DFT results

| Crystal | Symmetry | System | Method | Result |
|---|---|---|---|---|
| hexagonal Mo$_3$NbSe$_8$ | P$\bar{6}$m2, #187 | - | WC | electronic DOS in a window of about ±0.4 eV centered on the Fermi energy 0.217 states/eV per atom |
| tetragonal Co$_9$NbTaTi | P4mm, #99 | - | PBEsol | electronic DOS in a window of about ±0.4 eV centered on the Fermi energy 1.239 states/eV per atom |
| Al2Ir | P4/mmm | - | PBE | electronic DOS in a window of about ±0.4 eV centered on the Fermi energy 0.329 states/eV per atom; intraband plasma frequency ω$_p$ (isotropic average) 6.610 eV; bare in-plane plasma frequency ω$_p$,ab 7.134 eV; c-axis Drude plasma frequency 5.411 eV; directionally averaged resistivity–mean free path product 11.84 10⁻¹⁶ Ω m²; bulk resistivity × MFP, basal plane 10.49 10⁻¹⁶ Ω m² |
| orthorhombic MoN$_3$W$_2$ | Imm2, #44 | Imm2 order with 50% unlike pairs | LDA | electronic DOS in a window of about ±0.4 eV centered on the Fermi energy 0.534 states/eV per atom |